Simulation summary

- boron-doped wurtzite AlN (4.17% of cation sites), (0001) layer under equibiaxial strain of +3%, one Al₄₆B₂N₄₈ special quasi-random cell, domain-wall-free polarity inversion through the h-BN-like layered structure: PBEsol spontaneous polarization (half the charge switched along c) 121.3 μC/cm²
- wurtzite-type Ga₀.₇₅Sc₀.₂₅N with charge-balanced vacancy concentrations of 4.17% on the cation sublattice and 4.17% on the N sublattice, zero stress, single Ga₃₄Sc₁₂N₄₆ SQS, homogeneous polarization switching via the nonpolar h-BN-like phase: PBEsol (remark: includes an atom's hop to another site) spontaneous polarization (half the charge switched along c) 120.9 μC/cm²